Calculated properties

Calculations on SrCu3Sn4O12 (space group Im-3) with r²SCAN+U, with HSE06's ε∞ yield a frequency of the highest optical mode at the Γ point (LO–TO splitting included) of 714 cm⁻¹.